Calculations on tetragonal Fe3CoPt2 [#123] with DFT-LDA yield a magnetic moment of 1.73 μ_B/atom.
Calculations on monoclinic Ca5VO6 [#12] with vdW-DF-C09 (remark: not the ground state) yield a magnetic moment of 0.25 μ_B/atom.
With BLYP, we obtain for Mn3ZnC [Pm-3m] (-2.4% biaxial strain in the (110) plane) a magnetic moment of 1.41 μ_B/atom. Experiment gives unstrained Mn3ZnC (cubic perovskite, Pm-3m) a saturation moment per atom of 0.942 μB (ferromagnetic cubic phase, extrapolated from 231 K).
Calculations on cubic MnTiF6 [#225] (ε_[111] = +1%, uniaxial) with LAK yield a magnetic moment of 0.62 μ_B/atom.